According to transition-state theory on rev-vdW-DF2//r2SCAN+rVV10, the reaction NiCp2 → Ni(C5H5)* + C5H5* (NiCp2 = bis(cyclopentadienyl)nickel) at a full inhibitor layer of butanethiol (bound by BuSH → C4H9S* + ½ H2; 5.6 per nm²), less one molecule per cell, on clean (100) surface of TiN (lateral cell area 1.78 nm², under 10 Pa of gas) (remark: not checked against measurements; from a constrained structure, not a true saddle; the inhibitors move aside, over an unknown barrier; the reference layer relaxed to a lower form; with estimated vibrations) has a log10 of the rate constant of the reaction from the adsorbed state in s⁻¹ (250 °C) of -28.9.

At the transition-state theory on r2SCAN+rVV10 level, the reaction C4H9S* + H2O → Et2S + OH* at a full inhibitor layer of diethyl sulfide (bound by Et2S → C4H9S* + ½ H2; 2.7 per nm²) on bare Cu(111) (1.48 nm² cell, gas at 10 Pa) (remark: this method missed its lab check on layers' densities and losses) shows a log10 of the rate constant of desorption of the gaseous product in s⁻¹ (250 °C) of 8.8 and a log10 of the reaction probability per collision (250 °C) of -5.0.

At the r2SCAN+rVV10 level, tetrakis(dimethylamido)hafnium adsorbed on a full inhibitor layer of 1,2-ethanedithiol (bound by ethanedithiol + OH* → C2H5S2* + H2O; 3.3 per nm²) on amorphous HfO2 with 6.7 OH per nm² (1.19 nm² cell) (remark: not checked against measurements; one patch of a glass that a learned potential made) shows a molecular adsorption energy (negative if bound) of -0.86 eV.

According to r2SCAN+rVV10, the reaction O-[C3H9Si]* + Ni(dmap)2 → O-Ni(dmap)* + [C3H9Si]dmap (Ni(dmap)2 = bis(1-dimethylamino-2-propoxo)nickel) at a full inhibitor layer of (dimethylamino)trimethylsilane (bound by SiMe3(NMe2) + H* → SiC3H9* + C2H7N; 0.7 per nm²) on methyl-terminated amorphous SiO$_{2}$ with residual OH (2.8 Si-CH$_{3}$ and 1.4 OH per nm²), a model of SiOCH (surface cell area 1.45 nm²) (remark: an unconfirmed saddle; one patch of a glass that a learned potential made; the slab may have a lower form) has a reacting Si-O distance at the transition state (shorter of two) of 1.78 Å, a reacting Si-O distance at the transition state (longer of two) of 2.22 Å, a reacting Ni-O distance at the transition state (shorter of two) of 1.94 Å, a reacting Ni-O distance at the transition state (longer of two) of 2.82 Å and a reacting Ni-N distance at the transition state of 1.96 Å.

According to transition-state theory on r2SCAN+rVV10, the reaction O-[C3H9Si]* + InCp → O-In* + [C3H9Si]C5H5 (InCp = (cyclopentadienyl)indium) at a full inhibitor layer of (dimethylamino)trimethylsilane (bound by SiMe3(NMe2) + H* → SiC3H9* + C2H7N; 2.7 per nm²), less one molecule per cell, on amorphous Al$_{2}$O$_{3}$ film surface with an areal OH density of 7.2/nm² (lateral cell area 1.11 nm², under 10 Pa of gas) (remark: not checked against measurements; one patch of a glass that a learned potential made; the slab has a lower form; with estimated vibrations) has a log10 of the net rate per site in s⁻¹, ignoring competing reactions (150 °C) of -19.3, a log10 of the net rate per site in s⁻¹, ignoring competing reactions (250 °C) of -15.6 and a log10 of the net rate per site in s⁻¹, ignoring competing reactions (350 °C) of -13.0.

According to transition-state theory on r2SCAN+rVV10, tricarbonyl(trimethylenemethane)ruthenium adsorbed on clean (110) surface of NiAl (lateral cell area 0.92 nm², under 10 Pa of gas) (remark: not checked against measurements; the adsorbed molecule has a nearly broken bond) has a log10 of the equilibrium fractional coverage by the intact molecule, ignoring reactions (250 °C) of 0.0.

At the r2SCAN+rVV10 level, the reaction C6H9* + H2O → BuCCH + OH* at a full inhibitor layer of 1-hexyne (bound by BuCCH → C6H9* + ½ H2; 6.3 per nm²) on bare Ru(0001) (1.57 nm² cell) shows a H-C distance at the transition state (a bond that the reaction forms) of 1.38 Å, a O-H distance at the transition state (a bond that the reaction breaks) of 1.22 Å, a C-Ru distance at the transition state (a bond that the reaction breaks, shortest of 5) of 2.03 Å, a C-Ru distance at the transition state (a bond that the reaction breaks, longest of 5) of 2.19 Å, a lower bound on the transition state's imaginary frequency of 1575 cm-1 and a zero-point correction to the transition-state energy (relative to the separated reactants) of -0.15 eV.

According to r2SCAN+rVV10, dicarbonyl(methylcyclopentadienyl)(nitrosyl)molybdenum adsorbed on a full inhibitor layer of butanethiol (bound by BuSH → C4H9S* + ½ H2; 6.1 per nm²) on bare tungsten(110) (surface cell area 1.48 nm²) (remark: not checked against measurements) has a molecular adsorption energy (negative if bound) of -0.43 eV.

According to optB88-vdW//r2SCAN+rVV10, bis(cyclopentadienyl)cobalt adsorbed on amorphous RuO$_{2}$ film on Ru(0001) bearing 3.8 OH/nm² (model of the native oxide on Ru) (surface cell area 1.57 nm²) (remark: not checked against measurements; crowded by its periodic images; its electronic state is in doubt; one patch of a glass that a learned potential made; the adsorbed molecule is an ion) has a molecular adsorption energy (negative if bound) of -2.39 eV.

According to transition-state theory on HSE06-D3(BJ)//r2SCAN+rVV10, the reaction N-H* + HfCl4 → N-HfCl3* + HCl at a full inhibitor layer of pinacolborane (bound by HBpin + H* → BC6H12O2* + H2; 1.7 per nm²) on non-crystalline Si$_{3}$N$_{4}$ with 4.3 surface NH$_{2}$ and 4.3 surface NH per square nanometer (lateral cell area 1.16 nm², under 10 Pa of gas) (remark: not checked against measurements; its edge-sharing tetrahedra may be unusually reactive; one patch of a glass that a learned potential made; the separated products may be too high; the slab has a lower form; with estimated vibrations) has a Arrhenius activation energy of desorption of the gaseous product (250 °C) of 0.55 eV and a log10 of the rate constant of desorption of the gaseous product in s⁻¹ (250 °C) of 10.5.

According to transition-state theory on r2SCAN+rVV10, the reaction C3H9Si* → CH3* + C2H6Si* at a full inhibitor layer of (diethylamino)trimethylsilane (bound by SiMe3(NEt2) → C4H10N* + SiC3H9*; 1.3 per nm²) on bare molybdenum(110) (surface cell area 1.54 nm²) (remark: this method missed its lab check on layers' densities and losses; faster ways of decomposing weren't searched; the product can fall back, so it assumes a further step that takes 1 s; the products may lie far above their lowest places; with estimated vibrations) has a log10 of the net rate per site in s⁻¹, ignoring competing reactions (150 °C) of -0.2, a log10 of the net rate per site in s⁻¹, ignoring competing reactions (250 °C) of -0.2, a log10 of the net rate per site in s⁻¹, ignoring competing reactions (350 °C) of -0.3 and a log10 of the net rate per site in s⁻¹, ignoring competing reactions (450 °C) of -0.3.

At the RPBE//r2SCAN+rVV10 level, the reaction Ru(chd)(CO)3 → Ru(chd)(CO)2* + CO* (Ru(chd)(CO)3 = tricarbonyl(1,3-cyclohexadiene)ruthenium) on bare Pt(111) (1.07 nm² cell) (remark: r2SCAN+rVV10 missed its lab check on barriers; a higher saddle may lie on the way; an unconfirmed saddle; its electronic state is in doubt; the adsorbed molecule has a nearly broken bond) shows an activation barrier (from the adsorbed state) of 0.12 eV.